Simulation summary

| crystal | case | method | remark | surface density of contacts between the film's Pb and the electrode's Ni [per nm²] | minimum d(Pb–Ni) across the interface (film Pb, electrode Ni) [Å] | mean contact distance between the film's lead and the electrode's nickel atoms [Å] |
|---|---|---|---|---|---|---|
| FE PbTiO3 (tetragonal, P4mm, (001) orientation) between the Ni-terminated faces of two NiAl(001) electrodes shorted together | 16 cation planes thick, ending in TiO2 below and PbO above, CsCl-type NiAl strained to fit the film, abrupt single-domain model, polarized toward the top interface, at the interface that the polarization points toward | r2SCAN+rVV10 | not checked against measurements | 6.6 | 2.50 | 2.50 |